Simulation summary

When Pt4Al3Ge4 (space group R-3m) is calculated with DFT (r2SCAN), the volume per atom is 17 Å^3/atom.